{"formula": "hexagonal TiMo2TaS8", "sg": "P-6m2", "case": "+1.6% strain applied along the [1-100] axis", "xc": "r2SCAN+D3(BJ)", "atomic volume [Å³/atom]": 18.7}
{"formula": "monoclinic Au2CuIn4", "sg": "C2/m", "case": "under an applied pressure of 1 GPa", "xc": "mBEEF", "computed band-gap energy [eV]": 0.00}
{"formula": "rhombohedral zinc tin trioxide", "sg": "R32", "xc": "r2SCAN", "reciprocal of the direction-averaged inverse hole effective mass [m_0]": 1.654}
{"formula": "tetragonal Mo7Cu", "sg": "I4/mmm", "xc": "PET-OMat-S (machine-learned potential)", "heat of formation [eV atom⁻¹]": 0.16}